Calculated properties

Task: estimate the B2GP-PLYP-D3(BJ)//ωB97X-D3(BJ) result for the gas-phase dissociative ionization e⁻ + IrCp(C2H4)2 → Ir(C2H4)2 + Cp⁺ + 2 e⁻ (remark: not checked against measurements).
Answer: thermochemical threshold E_th(0 K) 12.21 eV

Task: estimate the CCSD(T)//ωB97X-D3(BJ) result for the gas-phase dissociative ionization e⁻ + SiHEt3 → SiEt3⁺ + H + 2 e⁻ (remark: not checked against measurements).
Answer: thermochemical threshold E_th(0 K) 10.05 eV

Task: estimate the r2SCAN-D4//ωB97X-D3(BJ) result for the gas-phase dissociative ionization e⁻ + YBr3 → YBr2 + Br⁺ + 2 e⁻ (remark: not checked against measurements).
Answer: thermochemical threshold E_th(0 K) 16.53 eV

Task: estimate the r2SCAN-D4//ωB97X-D3(BJ) result for IrI(g) + e⁻ → Ir⁻(g) + I(g) (remark: not checked against measurements).
Answer: thermochemical threshold E_th(0 K) 1.17 eV

Task: estimate the CCSD(T)//ωB97X-D3(BJ) result for the gas-phase dissociative ionization e⁻ + AlMe2(NSi2H6) → AlMe(NSi2H6)⁺ (rearranged) + CH3 + 2 e⁻ (remark: not checked against measurements).
Answer: thermochemical threshold E_th(0 K) 9.70 eV

Q: What does B2GP-PLYP-D3(BJ)//ωB97X-D3(BJ) give for the gas-phase dissociative ionization e⁻ + SnH3(NMe2) → SnH3⁺ + NMe2 + 2 e⁻ (remark: not checked against measurements)?
A: The thermochemical threshold E_th(0 K) is 10.15 eV.

Q: What does B2GP-PLYP-D3(BJ)//ωB97X-D3(BJ) give for the gas-phase dissociative electron attachment e⁻ + Mo(SiMe3)F5 → MoF5⁻ + SiMe3 (remark: not checked against measurements; the neutral has a lower form)?
A: The thermochemical threshold E_th(0 K) is -1.70 eV.

Q: What does r2SCAN-D4//ωB97X-D3(BJ) give for electron-impact ion-pair formation of La⁺ and Br⁻ from gas-phase LaBr (remark: not checked against measurements; a ground state's spin is unsure; an atom's spin-orbit lowering may be too small)?
A: The thermochemical threshold E_th(0 K) is 6.70 eV.

Q: What does B2GP-PLYP-D3(BJ)//ωB97X-D3(BJ) give for the gas-phase dissociative electron attachment e⁻ + InMe2(dmae) → InMe2 + dmae⁻ (dmae: 2-dimethylaminoethoxo) (remark: not checked against measurements)?
A: The thermochemical threshold E_th(0 K) is 2.40 eV.

Q: What does PBE0-D3(BJ)//ωB97X-D3(BJ) give for the gas-phase dissociative electron attachment e⁻ + Zr(NMe2)2(OH) → Zr(NMe2)2⁻ + OH (remark: not checked against measurements)?
A: The thermochemical threshold E_th(0 K) is 5.18 eV.

Q: What does CCSD(T)//ωB97X-D3(BJ) give for the gas-phase dissociative ionization e⁻ + MoBr4 → MoBr3 + Br⁺ + 2 e⁻ (remark: not checked against measurements)?
A: The thermochemical threshold E_th(0 K) is 14.48 eV.

Task: estimate the PBE0-D3(BJ)//ωB97X-D3(BJ) result for the appearance of Br⁺ from gaseous OsBr₄ under electron impact (co-products: OsBr₃ + 2 e⁻) (remark: not checked against measurements; a ground state's spin is unsure).
Answer: thermochemical threshold E_th(0 K) 14.38 eV

Q: What does r2SCAN-D4//ωB97X-D3(BJ) give for the gas-phase ion-pair formation e⁻ + SiMe3(CH2tBu) → SiMe2(CH2tBu)⁺ + CH3⁻ + e⁻ (remark: not checked against measurements)?
A: The thermochemical threshold E_th(0 K) is 9.67 eV.

Q: What does PBE0-D3(BJ)//ωB97X-D3(BJ) give for the gas-phase dissociative ionization e⁻ + AlMe2(GeH3) → AlMe2⁺ + GeH3 + 2 e⁻ (remark: not checked against measurements)?
A: The thermochemical threshold E_th(0 K) is 9.11 eV.

Task: estimate the r2SCAN-D4//ωB97X-D3(BJ) result for the gas-phase electron-impact dissociative ionization e + CHF₂OCH₃ → CH₃OCHF⁺ + F + 2e (parent molecule: difluoromethyl methyl ether).
Answer: thermochemical threshold E_th(0 K) 12.13 eV

Task: estimate the PBE0-D3(BJ)//ωB97X-D3(BJ) result for the gas-phase ion-pair formation e⁻ + SnCl3(SMe) → SnCl2(SMe)⁺ + Cl⁻ + e⁻ (remark: not checked against measurements).
Answer: thermochemical threshold E_th(0 K) 7.85 eV

Q: What does ωB97M-V//ωB97X-D3(BJ) give for the gas-phase ion-pair formation e⁻ + acnac → CH3CCHC(O)CH3⁻ + NMe⁺ (rearranged) + e⁻ (parent molecule: the neutral radical of the 4-methylamino-3-penten-2-onato ligand) (remark: not checked against measurements)?
A: The thermochemical threshold E_th(0 K) is 10.14 eV.

Task: estimate the PBE0-D3(BJ)//ωB97X-D3(BJ) result for the electron-induced dipolar dissociation of gaseous OsS₂ into S⁻ and OsS⁺ (remark: not checked against measurements; a ground state's spin is unsure).
Answer: thermochemical threshold E_th(0 K) 11.05 eV

Task: estimate the CCSD(T)//ωB97X-D3(BJ) result for the electron-induced dipolar dissociation of gaseous Ge₂H₆ into H⁻ and GeH₂(GeH₃)⁺ (remark: not checked against measurements).
Answer: thermochemical threshold E_th(0 K) 10.25 eV

Task: estimate the ωB97M-V//ωB97X-D3(BJ) result for the gas-phase dissociative ionization e⁻ + BH(AsH3) → B(AsH3) + H⁺ + 2 e⁻ (remark: not checked against measurements; a ground state's spin is unsure; a species has a lower, rearranged form; the neutral has a lower form).
Answer: thermochemical threshold E_th(0 K) 16.97 eV

Task: estimate the ωB97M-V//ωB97X-D3(BJ) result for the gas-phase dissociative electron attachment e⁻ + GaMe2Ph → GaMePh + CH3⁻ (remark: not checked against measurements).
Answer: thermochemical threshold E_th(0 K) 3.24 eV

Task: estimate the r2SCAN-D4//ωB97X-D3(BJ) result for the gas-phase dissociative ionization e⁻ + InMeBr → InBr + CH3⁺ + 2 e⁻ (remark: not checked against measurements).
Answer: thermochemical threshold E_th(0 K) 10.75 eV

Q: What does B2GP-PLYP-D3(BJ)//ωB97X-D3(BJ) give for the fragmentation of gaseous B(NH₂)₃ into B(NH₂)₂ and NH₂⁻ upon electron capture (remark: not checked against measurements)?
A: The thermochemical threshold E_th(0 K) is 4.64 eV.

Q: What does PBE0-D3(BJ)//ωB97X-D3(BJ) give for the gas-phase dissociative electron attachment e⁻ + ZnHI → ZnI⁻ + H (remark: not checked against measurements)?
A: The thermochemical threshold E_th(0 K) is 0.86 eV.

Q: What does ωB97M-V//ωB97X-D3(BJ) give for the gas-phase ion-pair formation e⁻ + SiH(NHtBu)2 → Si(NHtBu)2⁺ + H⁻ + e⁻ (remark: not checked against measurements)?
A: The thermochemical threshold E_th(0 K) is 8.27 eV.

Task: estimate the ωB97M-V//ωB97X-D3(BJ) result for the gas-phase dissociative ionization e⁻ + SiPhCl3 → SiPhCl2⁺ + Cl + 2 e⁻ (remark: not checked against measurements).
Answer: thermochemical threshold E_th(0 K) 11.51 eV

Q: What does ωB97M-V//ωB97X-D3(BJ) give for the gas-phase dipolar dissociation e⁻ + Ni(CO)₃(N₂) → Ni(CO)₃⁻ + N₂⁺ + e⁻ (remark: not checked against measurements)?
A: The thermochemical threshold E_th(0 K) is 15.25 eV.

Task: estimate the CCSD(T)//ωB97X-D3(BJ) result for the reaction ZrHF(g) + e⁻ → ZrH(g) + F⁻(g) (remark: not checked against measurements; a ground state's spin is unsure).
Answer: thermochemical threshold E_th(0 K) 3.53 eV

Task: estimate the ωB97M-V//ωB97X-D3(BJ) result for the gas-phase dissociative electron attachment e⁻ + SnMe(OMe) → SnMe + OCH3⁻ (remark: not checked against measurements).
Answer: thermochemical threshold E_th(0 K) 1.85 eV

Task: estimate the B2GP-PLYP-D3(BJ)//ωB97X-D3(BJ) result for the gas-phase dissociative electron attachment e⁻ + ZrF4(NHMe2) → ZrF4⁻ + HNMe2 (remark: not checked against measurements).
Answer: thermochemical threshold E_th(0 K) 0.66 eV

Task: estimate the r2SCAN-D4//ωB97X-D3(BJ) result for the gas-phase dissociative electron attachment e⁻ + MgCp(SMe) → Mg(SMe)⁻ + Cp (remark: not checked against measurements).
Answer: thermochemical threshold E_th(0 K) 2.19 eV

Q: What does r2SCAN-D4//ωB97X-D3(BJ) give for the gas-phase dissociative ionization e⁻ + SiCl3(NSi2H6) → SiCl2(NSi2H6)⁺ + Cl + 2 e⁻ (remark: not checked against measurements)?
A: The thermochemical threshold E_th(0 K) is 11.65 eV.